Calculated properties

## AlN (aluminum nitride), complex formed by a Zr-for-Al substitution and a Zr-for-Al substitution (ZrAl–ZrAl), charge -1, spin 1/2, about Cs symmetry, nucleus: Al with 4 N at 1.88 to 1.90 Å, 5.4 Å from the atom with the most spin, mean of 2 alike
PBEsol on HSE06 geometries results
remark: the isotropic part lacks core polarization
isotropic ²⁷Al hyperfine coupling a: 5.98 MHz
axial ²⁷Al hyperfine coupling b (A∥ = a + 2b): 0.39 MHz

## α-alumina, complex formed by a Zn-for-Al substitution and a Mg-for-Al substitution (ZnAl–MgAl), charge 0, spin 1, about C1 symmetry, nucleus: Al with 6 O at 1.83 to 2.01 Å, 1.84 Å from the atom with the most spin
DD-PBE0 on HSE06 geometries results
remark: the isotropic part lacks core polarization
isotropic ²⁷Al hyperfine coupling a: -13.3 MHz
axial ²⁷Al hyperfine coupling b (A∥ = a + 2b): 0.70 MHz